{"formula": "B for Si in plane 3 (site 2, with 4 Si as neighbours) at a contact of amorphous Ti0.50Si0.50 on Si, sample 26", "xc": "HSE06 + SOC", "E_seg relative to the bulk [eV]": -1.03, "ΔSBH for electrons [eV]": 0.376}
{"formula": "As substituting for Si in plane 4 (site 1, 4 Si neighbors) at the a-Co₀.₅₀Si₀.₅₀/Si interface, sample 1", "xc": "r2SCAN (our DFT code, on VASP's structure)", "E_seg relative to the bulk [eV]": -0.74, "ΔSBH for electrons [eV]": -0.520}
{"formula": "O/Ti(0001) system after a total O₂ exposure of 4.33 L at T = 450 K", "xc": "kinetic Monte Carlo on BEEF-vdW (VASP)", "O coverage [ML]": 0.48}
{"formula": "Ga substituting for Si in plane 3 (site 1, 4 Si neighbors) at the a-Ti₀.₅₀Si₀.₅₀/Si interface, sample 2", "xc": "a tunnelling model on HSE06 + SOC", "decimal logarithm of the specific contact resistivity in ohm cm²": -8.54}